We ran r2SCAN meta-GGA on intermetallic Sc₅Ir₆Zn [Immm] and found that its states at the Fermi level per eV per atom of its element (Sc 3d) is 0.28, its states at the Fermi level per eV per atom of its element (Ir 5d) is 0.16 and its states at the Fermi level per eV per atom of its element (Zn 3d) is 0.013.
When ordered ScSe₀.₅S₀.₅ [R3̄m] is calculated with r2SCAN meta-GGA, the states at the Fermi level per eV per atom of its element (Sc 3d) is 0.84, the states at the Fermi level per eV per atom of its element (Se 4p) is 0.065 and the states at the Fermi level per eV per atom of its element (S 3p) is 0.033.